{"formula": "scheelite-type NaLaW2O8", "sg": "I-4, #82", "xc": "HSE06", "calculated VBM–CBM gap [eV]": 5.78, "experiment": "NaLaW2O8 (I41/a): optical gap = 4.07 eV (powder, UV absorption spectroscopy)"}